Calculated properties

rev-vdW-DF2 run on orthorhombic lanthanum tantalum oxide (LaTaO₄) [Pbca] finished: me* = 0.53 mₑ
rev-vdW-DF2 run on tetragonal zinc chromium sulfide (Zn₂CrS₄) [I4̄2m] finished: me* = 0.76 mₑ
BLYP run on Pb5S2SeTe2 [I4mm], +0.8% biaxial strain in the (110) plane finished: me* = 1.29 mₑ
PBEsol+D3(BJ) run on triclinic C₁₂H₂₄N₂S₂ [P1̄] finished: me* = 3.49 mₑ
HSE run on trigonal Na₃BiAs₆Se₁₂ [P3̄] finished: me* = 0.30 mₑ
optB88-vdW run on orthorhombic SnFI [Pnma] (remark: doubtful) finished: me* = 0.56 mₑ
HSE run on rhombohedral nickel lithium manganese oxide (NiLi₂Mn₂O₆) [R3] (remark: doubtful) finished: me* = 4.89 mₑ
PBEsol+D3 run on C2H7N3S2 [P-1], at 3 GPa (remark: doubtful: the cell may not be fully relaxed) finished: me* = 1.54 mₑ
TM run on monoclinic Rb₂SrCaAsP [Pm] finished: me* = 0.25 mₑ
GGA-PBEsol run on rhombohedral SrCaS₂O₈ [R3̄] finished: me* = 0.49 mₑ
GGA-PBEsol run on orthorhombic silver aluminum oxide (AgAlO₂) [Pna2₁] finished: me* = 0.36 mₑ
GGA-PBEsol run on wurtzite GaP [P6₃mc] finished: me* = 0.18 mₑ; vs measured: GaP (F-43m): electron mass = 0.35 m_e (298 K)